First-principles data

Crystal	Space group	Case	Theory	Remark	Directionally averaged hole effective mass (harmonic mean) [mₑ]
rutile SnO₂	P4₂/mnm	at 4 GPa	PBE	doubtful: the gap is so narrow that the bands may be inverted	1.480
Ge₉Si	I-4m2	-	LDA	doubtful: the gap is so narrow that the bands may be inverted	0.049
Cd4HgTe5	Cm	-	vdW-DF-C09	-	0.108
AlGaLu₂O₆	R3	-	PBE	-	2.586